amorphous SiO₂ surface with an OH density of 4.1 nm⁻², tetrakis(dimethylamido)hafnium adsorbed on a full inhibitor layer of benzotriazole (bound by benzotriazole + OH* → C6H4N3* + H2O; 2.1 per nm²), less one molecule per cell,, 1.45 nm² slab cell, gas phase at 10 Pa
functional: transition-state theory on optB88-vdW//r2SCAN+rVV10
remark: not checked against measurements; one patch of a glass that a learned potential made; the reference layer relaxed to a lower form; the slab has a lower form; with estimated vibrations
log₁₀ of the equilibrium fractional surface coverage of the undissociated molecule at 250 °C, reactions excluded: -6.2